| Crystal | Symmetry | Functional | Calculated energy gap [eV] |
|---|---|---|---|
| CdAl2SnAs4 | I-42m, No. 121 | r²SCAN+rVV10 | 1.13 |